DFT results

Task: estimate the r2SCAN meta-GGA result for Ca3AgGa3 (C2/m, No. 12).
Answer: spectral extent of optical hyperbolicity 0.00 eV and mean interband ε″ (800–2500 nm) 30